HSE06 gives the Ni_Ir defect in LaTa₂Ir₂ (I4/mmm) (with 5.56% nickel) a density of states within about 0.4 eV of the Fermi level of 0.508 states/eV per atom.
r2SCAN predicts that ordered ZrW₀.₅Mo₀.₅C₂ (P2/m) has a density of states within about 0.4 eV of the Fermi level of 0.295 states/eV per atom.
GFN1-xTB (tight binding) gives TaW₃S₂Se₆ (Pm) a density of states within about 0.4 eV of the Fermi level of 0.342 states/eV per atom.
HSE06 gives the Ni_Rh defect in BaRh₃B₂ (P6/mmm) (on 1 of 18 sublattice sites) a density of states within about 0.4 eV of the Fermi level of 0.232 states/eV per atom.